First-principles data

| Crystal | Symmetry | Method | Calculated direct bandgap E_g,dir (G0W0 with SOC) [eV] | Calculated G0W0+SOC direct–fundamental gap difference [eV] |
|---|---|---|---|---|
| TlSbCl4 | P2_1/c | G0W0@r²SCAN (with r²SCAN's spin-orbit coupling added) | 5.09 | 0.18 |
| In3LaS6 | P2_1/m | G0W0@r²SCAN (with r²SCAN's spin-orbit coupling added) | 2.10 | 0.08 |
| CsI7 | Cmcm | G0W0@r²SCAN (with r²SCAN's spin-orbit coupling added) | 1.97 | 0.07 |
| PbZrO4 | P2/c | G0W0@r²SCAN (with r²SCAN's spin-orbit coupling added) | 3.54 | 0.15 |
| 3C-silicon carbide | F-43m | G0W0@r²SCAN | 6.02 | 3.45 |
| Mg2BaSi2O7 | C2/c | G0W0@r²SCAN (with r²SCAN's spin-orbit coupling added) | 8.07 | 0.10 |
| epsilon-bismuth oxide | - | G0W0@r²SCAN (with r²SCAN's spin-orbit coupling added) | 3.54 | 0.00 |
| Hg2SiTe4 | I-4 | G0W0@r²SCAN (with r²SCAN's spin-orbit coupling added) | 1.14 | 0.00 |
| B3 magnesium telluride | - | G0W0@r²SCAN (with r²SCAN's spin-orbit coupling added) | 4.10 | 0.04 |
| α-Y2Si2O7 | P-1 | G0W0@r²SCAN (with r²SCAN's spin-orbit coupling added) | 7.78 | 0.16 |
| SiAs4Se8 | F-43m | G0W0@r²SCAN (with r²SCAN's spin-orbit coupling added) | 1.68 | 0.63 |
| AlTaO4 | C2/m | G0W0@r²SCAN (with r²SCAN's spin-orbit coupling added) | 7.04 | 0.30 |
| TaAgCs2Te4 | Fddd | G0W0@r²SCAN (with r²SCAN's spin-orbit coupling added) | 2.78 | 0.17 |
| CdMgSi2P4 | I-4 | G0W0@r²SCAN (with r²SCAN's spin-orbit coupling added) | 2.30 | 0.00 |
| Zn2TiO4 (zinc orthotitanate) | Imma | G0W0@r²SCAN (with r²SCAN's spin-orbit coupling added) | 3.76 | 0.22 |
| HgMg2Te3 | Cc | G0W0@r²SCAN (with r²SCAN's spin-orbit coupling added) | 2.27 | 0.00 |